DFT results

The reaction O-AlMe2* + H2O + H2O → O-AlMe(OH)* + CH4 + H2O (co-reactant's ligand exchange; following O-H* + AlMe3 → O-AlMe2* + CH4; the grafted Al is bonded to one O and one OH of the surface) on α-cristobalite SiO2(101) surface with a single-silanol density of 4.9 nm⁻² (1.63 nm² cell) was studied in r²SCAN+rVV10, where its zero-point energy correction to the transition-state energy relative to the separated reactants equals 0.10 eV and its ΔZPE of reaction (separated reactants → separated products) equals 0.03 eV.
Within r²SCAN+rVV10, the reaction AsH3(g) → AsH2* + H* (dissociative adsorption) at the two atoms of one dimer (bare Si and bare Si) on clean Si(001)-(2×1) surface with a nearby Sn atom in the nearest equivalent top site without a bond to the reaction site (2.36 nm² cell) is found to have a zero-point energy correction to the transition-state energy relative to the separated reactants of -0.01 eV and a zero-point vibrational energy (ZPVE) correction to the reaction energy of the product relative to the separated reactants of 0.07 eV.
Within r²SCAN+rVV10, the reaction B-N + HF → B-F + H-N of one molecule with one B-N bond in a-SiBCN (8 at.% H, Si28B24N54C8H10 supercell) (at one 1.45 Å bond picked for a low transition state and for a low product, with the attacked B bonded to 3 N, and the leaving N to 1 H and 2 B at angles of 104° and 118° to the bond) (remark: the glass is a bond-switching model; this glass's gap and easiest reactions may be those of defects; the highest of 2 saddles; the attacked bond doesn't fully break) is found to have a ΔZPE‡ relative to the separated gas molecule and glass host of 0.04 eV.
Within r²SCAN+rVV10, the reaction Hf-O + HF → Hf-F + H-O of one molecule with one Hf-O bond in amorphous Hf2Si2O5N2 (at one 2.04 Å bond picked for a low transition state, with the attacked Hf bonded to 2 N and 3 O, and the leaving O to 3 Hf at angles of 100° and 143° to the bond) (remark: a learned potential made the glass; rough, as the saddle's unstable mode wasn't resolved; the attacked bond doesn't fully break) is found to have a ΔZPE‡ relative to the separated gas molecule and glass host of 0.04 eV.
The reaction Si-N + H2O → Si-OH + H-N of one molecule with one Si-N bond in a-SiOCN (11 at.% H, Si40O40N18C10H14 supercell) (at one 1.72 Å bond picked as typical, with the attacked Si bonded to 2 O and 2 N, and the leaving N to 3 Si at angles of 122° and 127° to the bond) was studied in r²SCAN+rVV10 (remark: the glass is a bond-switching model; the attacked bond doesn't fully break), where its ΔZPE‡ relative to the separated gas molecule and glass host equals 0.00 eV and its zero-point contribution to the energy of reaction (referenced to the isolated molecule and pristine glass) equals 0.12 eV.
The reaction Ge2H6(g) → Ge2H5* + H* (dissociative adsorption) at two neighbouring rebonded atoms at a step's foot (bare Si and bare Si) on clean, stepped (001) surface of silicon (2×1, SB steps, rebonded edge) (4.73 nm² cell) was studied in r²SCAN+rVV10 (remark: the steps were kept buckled, though a level form with spins is lower in some methods), where its zero-point energy correction to the transition-state energy relative to the separated reactants equals -0.08 eV.
The reaction Si-O + NH3 → Si-NH2 + H-O of one molecule with one Si-O bond in vitreous Al2SiO5 (at one 1.57 Å bond picked as typical, with the attacked Si bonded to 4 O, and the leaving O to 1 Si and 1 Al at an angle of 162° to the bond) was studied in r²SCAN+rVV10 (remark: a learned potential made the glass; other bonds change too; the attacked bond doesn't fully break), where its ΔZPE‡ relative to the separated gas molecule and glass host equals 0.05 eV and its zero-point contribution to the energy of reaction (referenced to the isolated molecule and pristine glass) equals 0.14 eV.
Within r²SCAN+rVV10, the reaction Si-H + HBr → Si-Br + H2 of one molecule with one Si-H bond in hydrogenated amorphous SiCN with 39 atomic percent hydrogen (simulated as Si36N22C28H54) (at one 1.5 Å bond picked for a low transition state, with the attacked Si bonded to 1 H, 1 N and 2 C, and the leaving H to 1 Si) (remark: the glass is a bond-switching model; the highest of 2 saddles) is found to have a ΔZPE‡ relative to the separated gas molecule and glass host of 0.00 eV.
The reaction Si-O + HCl → Si-Cl + H-O of one molecule with one Si-O bond in Si27C18O45H54 model of porous organosilicate glass (SiCOH) with two methyls for every three silicon atoms (at one 1.62 Å bond picked as typical, with the attacked Si bonded to 3 O and 1 C, and the leaving O to 2 Si at an angle of 141° to the bond) was studied in r²SCAN+rVV10 (remark: the glass is a bond-switching model; rough, as the saddle's unstable mode wasn't resolved), where its ΔZPE‡ relative to the separated gas molecule and glass host equals 0.11 eV.
The reaction Si-Si + HF → Si-F + H-Si of one molecule with one Si-Si bond in amorphous SiOₓ with x = 1.5 (modelled as Si44O66) (at one 2.42 Å bond picked for a low transition state, with the attacked Si bonded to 2 O and 2 Si, and the leaving Si to 2 O and 2 Si at angles of 101°, 105° and 125° to the bond) was studied in r²SCAN+rVV10 (remark: the glass is a bond-switching model; other bonds change too), where its ΔZPE‡ relative to the separated gas molecule and glass host equals -0.06 eV.
Within r²SCAN+rVV10, the reaction Si-CH3 + HCl → Si-Cl + CH4 of one molecule with one Si-CH3 bond in a-SiC:H (42 at.% H, Si40C44H60) (at one 1.89 Å bond picked for a low product, with the attacked Si bonded to 4 C, and the leaving C to 3 H and 1 Si at angles of 104°, 109° and 122° to the bond) (remark: the glass is a bond-switching model; the highest of 2 saddles) is found to have a ΔZPE‡ relative to the separated gas molecule and glass host of -0.01 eV.
Within r²SCAN+rVV10, the reaction C4H11OSi* + H2O → SiMe3(OMe) + OH* at a full inhibitor layer of methoxytrimethylsilane (bound by SiMe3(OMe) → SiC4H11O* + ½ H2; 2.5 per nm²) on bare Ru(0001) (1.57 nm² cell) (remark: some of the layer's molecules broke further as it was packed) is found to have a zero-point energy correction to the transition-state energy relative to the separated reactants of -0.04 eV.
The reaction C5H7O2* + H2 → Hacac + H* at a full inhibitor layer of acetylacetone (enol) (bound by Hacac + OH* → C5H7O2* + H2O; 3.0 per nm²) on hydroxylated ZrO2(-111) in the monoclinic phase, with 4.5 bridging OH/nm² (1.33 nm² cell) was studied in r²SCAN+rVV10, where its zero-point energy correction to the transition-state energy relative to the separated reactants equals 0.16 eV.
The reaction Si-O + H2 → Si-H + H-O of one molecule with one Si-O bond in amorphous Si2N2O (at one 1.63 Å bond picked for a low transition state, with the attacked Si bonded to 3 O and 1 N, and the leaving O to 2 Si at an angle of 120° to the bond) was studied in r²SCAN+rVV10 (remark: a learned potential made the glass; the attacked bond doesn't fully break), where its ΔZPE‡ relative to the separated gas molecule and glass host equals 0.11 eV and its zero-point contribution to the energy of reaction (referenced to the isolated molecule and pristine glass) equals 0.27 eV.
Within r²SCAN+rVV10, the reaction Si-Si + H2O → Si-OH + H-Si of one molecule with one Si-Si bond in hydrogenated a-Si containing 10 atomic percent hydrogen (represented by H12Si108) (at one 2.37 Å bond picked as typical, with the attacked Si bonded to 4 Si, and the leaving Si to 4 Si at angles of 90°, 96° and 116° to the bond) (remark: a learned potential made the glass; some cells of the glass have a lower form; the highest of 2 saddles; a higher saddle may lie on the way) is found to have a ΔZPE‡ relative to the separated gas molecule and glass host of 0.04 eV.
The reaction Si-O + H2O → Si-OH + H-O of one molecule with one Si-O bond in borophosphosilicate glass (Si28B6P4O75, B:P:Si = 3:2:14) (at one 1.62 Å bond picked as typical, with the attacked Si bonded to 4 O, and the leaving O to 2 Si at an angle of 143° to the bond) was studied in r²SCAN+rVV10 (remark: the glass is a bond-switching model; rough, as the saddle's unstable mode wasn't resolved), where its ΔZPE‡ relative to the separated gas molecule and glass host equals 0.06 eV.